## Na₆(PO₄)₂·H₂O [C2/c], (1 1 0) surface plane, top layer half a plane of O, then half a plane of O and H, from the bulk band edges
DFT-HSE06 results
electron affinity: 0.87 eV

## Na₂CuH₃ [Cmce], copper-site zinc, chemical potentials set by the host's decomposition products
r²SCAN with HSE06 band edges results
formation energy with Fermi level at valence band top (charge +1): -1.00 eV
formation energy with Fermi level at valence band top (charge -1): 4.03 eV

## Co₂Mn₀.₇₅V₀.₂₅Al [Fm3̄m], statistically disordered mixed crystal
DFT-r2SCAN results
mean sizes of spin moments in atomic spheres (Co): 0.90 μB
mean sizes of spin moments in atomic spheres (Mn): 3.04 μB
mean sizes of spin moments in atomic spheres (V): 0.60 μB
mean sizes of spin moments in atomic spheres (Al): 0.08 μB

## CrGeTe3 [R-3], (0001) surface, ending in 3 Te over Ge, from the bulk band edges
DFT-HSE06 results
electron affinity: 4.55 eV

## SrZrO₃ [Pnma], zirconium-site chromium
DFT-HSE06 results
zero phonon line (electron capture at charge 0): 3.56 eV
relaxation energy (electron capture at charge 0): 1.13 eV
mean phonon energy (electron capture at charge 0): 80 meV
lower bound on the Huang Rhys factor (electron capture at charge 0): 14.2
classical barrier to nonradiative capture (electron capture at charge 0): 1.29 eV
emission peak if radiative (electron capture at charge 0): 2.42 eV

## NdCuS₂ [P2₁/c], interstitial hydrogen, growth conditions most conducive to defect formation
r²SCAN with HSE06 band edges results
formation energy with Fermi level in mid gap: 1.71 eV

## Na₂Ga₂GeO₆ [C2/m], missing germanium atom
r²SCAN with HSE06 band edges results
remark: further charges may be stable
unpaired electrons (charge +1): 1
unpaired electrons (charge 0): 0.00
unpaired electrons (charge -3): 1
unpaired electrons (charge -4): 0.00

## Nb₆MnRh [Pm3̄], (1 0 0) surface plane, top layer Nb, then Nb₂Rh
DFT-r2SCAN results
work function: 3.84 eV